Crystal & Space group & Case & Method & Result \\
\hline
NbIr & P4/mmm & Rh substituting for Nb, 25% Rh & DFT (r2SCAN) & average DOS within approximately ±0.4 eV of the Fermi level 0.538 states/eV per atom \\
InAl3P2As2 & Amm2 & neutral As vacancy (next to 4 Al), 32-atom cell & LAK & net spin magnetization integrated over the cell 1 μ_B; maximum atom-resolved spin moment 0.087 μ_B \\
Ti2Mo3 & R-3m & (11-20) surface, 8.8 Å film & hybrid DFT (HSE06) & average DOS within approximately ±0.2 eV of the Fermi level 0.583 states/eV per atom \\
yttrium scandium aluminum nitride Y2Sc2AlN5 & C2/m & (1 0 0)-oriented surface, 14.1-Å-thick slab & HSE12s & computed energy band gap 0.21 eV \\